optB88-vdW//r²SCAN+rVV10 run on a-HfO₂ (6.7 OH/nm²), reaction [C3H4F3S]* + Hf(NMe2)4 → NMe2* + [C3H4F3S]Hf(NMe2)3 (Hf(NMe2)4 = tetrakis(dimethylamido)hafnium) at a full inhibitor layer of CF3C2H4SH (bound by CF3C2H4SH + OH* → C3H4SF3* + H2O; 3.3 per nm²), A = 1.19 nm² per cell (remark: not checked against measurements; one patch of a glass that a learned potential made) finished: ΔEr for forming the adsorbed products from the non-interacting reactants = -0.97 eV, reaction energy from the separated reactants to the separated products = 0.09 eV